| crystal | symmetry | case | method | remark | result |
|---|---|---|---|---|---|
| β-silicon nitride | - | pair made of the H interstitial and an Al-on-Si substitution, charge -1, spin 1/2, about Cs symmetry, nucleus: N with 2 Si at 1.70 Å and 1 Al at 1.84 Å, 2.37 Å from the atom with the most spin | PBEsol on HSE06 geometries | this charge is never the stable one; the sign means little, as η is near 1 | ¹⁴N quadrupole coupling constant e²qQ/h -1.37 MHz |
| wurtzite aluminum nitride | P6₃mc, hexagonal | N interstitial, charge +1, spin 1, about Cs symmetry, nucleus: N with 1 N at 1.27 Å and 2 Al at 1.90 to 1.92 Å, part of the defect and with the most spin, mean of 2 alike | r2SCAN on HSE06 geometries | - | ¹⁴N quadrupole coupling constant e²qQ/h -1.66 MHz; site spin magnetisation (Voronoi-cell integration) 0.807 electrons |
| sinoite (disilicon dinitride oxide) | - | N antisite on the O site, charge +1, spin 1, about Cs symmetry, nucleus: N with 3 Si at 1.70 to 1.74 Å, 2.71 Å from the atom with the most spin, mean of 2 alike | r2SCAN on HSE06 geometries | HSE06, which gave the structure, may spread the hole too far | ¹⁴N quadrupole coupling constant e²qQ/h -1.61 MHz; site spin magnetisation (Voronoi-cell integration) 0.087 electrons |
| wurtzite gallium nitride | P6₃mc, hexagonal | Ga interstitial, charge +2, spin 1/2, about C3v symmetry, nucleus: N with 4 Ga at 1.93 to 1.95 Å, 5.85 Å from the atom with the most spin, mean of 3 alike | DFT-HSE06 | the sign means little, as η is near 1 | ¹⁴N quadrupole coupling constant e²qQ/h 0.12 MHz; nuclear quadrupole coupling asymmetry η 0.92 |
| 4H-silicon carbide | P6₃mc, hexagonal | pair made of the N interstitial and a F-on-C substitution, 4H polytype, charge +1, spin 1/2, on the hexagonal site of C, about Cs symmetry, nucleus: N with 3 Si at 1.78 to 1.86 Å and 1 F at 1.96 Å, part of the defect and with the most spin | r2SCAN on HSE06 geometries | a lower, rearranged state exists | ¹⁴N quadrupole coupling constant e²qQ/h 2.30 MHz; site spin magnetisation (Voronoi-cell integration) 0.673 electrons |
| monoclinic hafnium oxide | - | pair made of the N interstitial and the H interstitial, charge +1, spin 1/2, about C1 symmetry, nucleus: N with 1 H at 1.05 Å, 1 O at 1.35 Å and 4 Hf at 2.18 to 2.83 Å, part of the defect and with the most spin | PBEsol on HSE06 geometries | this charge is never the stable one; the sign means little, as η is near 1 | ¹⁴N quadrupole coupling constant e²qQ/h -4.32 MHz |